| compound | space group | theory | d_min(Ag–any atom) [Å] |
|---|---|---|---|
| SrScAgTe3 | C2/m | r2SCAN | 2.815 |
| AgCu8 | C2/m | r2SCAN | 2.620 |
| ScAgSe2 | C2/m, monoclinic | HSE06 | 2.588 |